DFT results

Crystal & Space group & Theory & Result \\
\hline
Zr6NiSn2H10 & P-62c & DFT (r2SCAN) & average partial charge on zirconium by Bader partitioning 1.49 e; average partial charge on nickel by Bader partitioning -0.23 e; average partial charge on tin by Bader partitioning -1.19 e; average partial charge on hydrogen by Bader partitioning -0.63 e \\
lanthanum iridium aluminum boride (LaIr$_{2}$AlB) & Cmcm & DFT (r2SCAN) & Drude plasma energy ħΩ_p 3.59 eV; root mean square (RMS) electron velocity on the Fermi surface 4.09 ×10⁵ m/s; electrical resistivity times electron MFP 16.6 ×10⁻¹⁶ Ω m²; ω$_{p}$,min 2.42 eV; highest plasma frequency ω$_{p}$ in any direction 4.30 eV; ρλ along the most favorable axis 11.7 ×10⁻¹⁶ Ω m² \\
Y$_{3}$Ni$_{7}$Rh$_{2}$ intermetallic & R$\bar{3}$m & DFT (r2SCAN) & mean atomic volume 14.8 A^3/atom \\
strontium ruthenium oxide (Sr$_{3}$RuO$_{6}$) & R$\bar{3}$ & DFT (r2SCAN) & K/G 3.22; longitudinal speed of sound 5.36 km/s; transverse sound velocity 2.51 km/s; mean sound velocity v$_{m}$ 2.83 km/s; Debye temperature θ$_{D}$ 336 K; minimum phonon thermal conductivity 0.92 W m-1 K-1 \\
Sc$_{2}$OSe$_{2}$ & Ibam & DFT (r2SCAN) & elastic shear modulus 42.4 GPa; Young modulus 111 GPa; Poisson's ratio 0.31; density 4.82 g cm⁻³; bulk modulus under hydrostatic loading 96.1 GPa; universal anisotropy index A^U 0.48 \\
potassium cadmium beryllium sulfide (K$_{2}$CdBe$_{2}$S$_{4}$) & C2/m & DFT (r2SCAN) & computed VBM–CBM gap 2.78 eV \\
Ca$_{4}$Mg$_{3}$Zn intermetallic & P4/mmm & DFT (r2SCAN) & second-order elastic constant C$_{11}$ 42.8 GPa; second-order elastic constant C$_{12}$ 17.7 GPa; second-order elastic constant C$_{13}$ 25.3 GPa; second-order elastic constant C$_{33}$ 33.5 GPa; second-order elastic constant C$_{44}$ 31.0 GPa; second-order elastic constant C$_{66}$ 22.5 GPa \\
radium actinium ruthenium oxide (Ra$_{2}$AcRuO$_{6}$) & R$\bar{3}$ & DFT (r2SCAN) & Ru-site μ$_{spin}$ magnitude (incl. SOC) 1.62 Bohr magnetons \\